{"formula": "Ga5FeHf", "sg": "P4/mmm, no. 123", "case": "-2.4% axial strain in the [100] direction", "xc": "PET-OMAD-S (machine-learned potential)", "E_strain [meV per atom]": 4.253, "uniaxial tensile stress (negative in compression) [GPa]": -3.849}
{"formula": "β-V2O5", "sg": "P21/m", "case": "+2.4% biaxial strain in the (001) plane, other dimensions held", "xc": "PET-OMAD-S+D3(BJ) (machine-learned potential)", "E_strain [meV per atom]": 10.61, "mean in-plane stress (negative in compression) [GPa]": 5.973}
{"formula": "Cu2SiS3", "sg": "Cmc21", "case": "+2% uniaxial strain along [100]", "xc": "WC", "E_strain [meV per atom]": 2.150, "uniaxial tensile stress (negative in compression) [GPa]": 2.110}
{"formula": "PtCo3N", "sg": "Pm-3m, no. 221", "case": "+2% (001) biaxial strain", "xc": "SevenNet-0 (machine-learned potential)", "E_strain [meV per atom]": 9.456, "mean in-plane stress (negative in compression) [GPa]": 6.811}
{"formula": "MgB2SeS3", "sg": "Cm, no. 8", "case": "+0.75% (100) biaxial strain", "xc": "DFT (LDA)", "E_strain [meV per atom]": 0.638, "mean in-plane stress (negative in compression) [GPa]": 0.878}
{"formula": "SnSi2Ge3", "sg": "Cm", "case": "+2% biaxial strain in the (001) plane", "xc": "DFT-r2SCAN", "E_strain [meV per atom]": 8.647, "mean in-plane stress (negative in compression) [GPa]": 2.854}
{"formula": "HgTe", "sg": "F-43m", "case": "-1.2% biaxial strain in the (001) plane", "xc": "WC", "E_strain [meV per atom]": 1.359, "mean in-plane stress (negative in compression) [GPa]": -0.504}
{"formula": "Os2SrO6", "sg": "P-31m, no. 162", "case": "+1.5% (0001) biaxial strain", "xc": "r2SCANh", "E_strain [meV per atom]": 5.572, "mean in-plane stress (negative in compression) [GPa]": 4.400}
{"formula": "Mo2WSTe3Se2", "sg": "Cm, no. 8", "case": "+3% (001) biaxial strain", "xc": "rev-vdW-DF2", "E_strain [meV per atom]": 22.01, "mean in-plane stress (negative in compression) [GPa]": 4.757}
{"formula": "Ru3CuNi2Pt2", "sg": "Fmmm, no. 69", "case": "-1% (001) biaxial strain", "xc": "PET-MAD-S 1.6 (machine-learned potential)", "E_strain [meV per atom]": 2.696, "mean in-plane stress (negative in compression) [GPa]": -3.429}
{"formula": "SiGe", "sg": "P-6m2, no. 187", "case": "under +3.6% shear between [0001] and [11-20]", "xc": "Tersoff (force field)", "E_strain [meV per atom]": 4.296, "shear stress [GPa]": 1.789}
{"formula": "ZrSe2Br2", "sg": "C2/m, no. 12", "case": "under biaxial strain of -3.6% in the (001) plane, other dimensions fixed", "xc": "rVV10", "E_strain [meV per atom]": 23.00, "mean in-plane stress (negative in compression) [GPa]": -3.987}
{"formula": "Pt2SSe", "sg": "P-4m2, no. 115", "case": "-2% axial strain in the [110] direction", "xc": "PET-OMAD-S (machine-learned potential)", "E_strain [meV per atom]": 0.527, "uniaxial tensile stress (negative in compression) [GPa]": -0.442}
{"formula": "stannite SnZnAg2S4", "case": "+1% (001) biaxial strain", "xc": "DFT-PBEsol", "E_strain [meV per atom]": 0.767, "mean in-plane stress (negative in compression) [GPa]": 0.548}
{"formula": "Zn3Cd3S2Te4", "sg": "Cm, no. 8", "case": "+1.5% (001) biaxial strain", "xc": "DFT-PBEsol", "E_strain [meV per atom]": 3.465, "mean in-plane stress (negative in compression) [GPa]": 1.311}
{"formula": "B4N2PAs", "sg": "R3m, no. 160", "case": "+2.4% axial strain in the [11-20] direction", "xc": "SevenNet-l3i5 (machine-learned potential)", "E_strain [meV per atom]": 2.244, "uniaxial tensile stress (negative in compression) [GPa]": 3.282}